1. bare Mo(110) surface, reaction Mo(NMe2)4 → Mo(NMe2)3* + NMe2* (Mo(NMe2)4 = tetrakis(dimethylamido)molybdenum) at a full inhibitor layer of aniline (bound by aniline → C6H6N* + ½ H2; 2.6 per nm²), less one molecule per cell,, 1.54 nm² cell: r2SCAN+rVV10 (remark: an unconfirmed saddle) atoms-in-molecules (AIM) charge of the reacting N atom at the transition state -1.18 e